Calculated properties

A lanthanum–tungsten defect pair (LaHf–WHf) in m-hafnium dioxide (charge +2, spin 1/2, about C1 symmetry, nucleus: Hf with 7 O at 2.00 to 2.57 Å, 2.19 Å from the atom with the most spin) was studied in HSE06 (remark: the isotropic part lacks core polarization), where its principal ¹⁷⁷Hf hyperfine value (smallest in size) equals -24.6 MHz, its principal ¹⁷⁷Hf hyperfine value (middle in size) equals -26.5 MHz and its principal ¹⁷⁷Hf hyperfine value (largest in size) equals -28.2 MHz.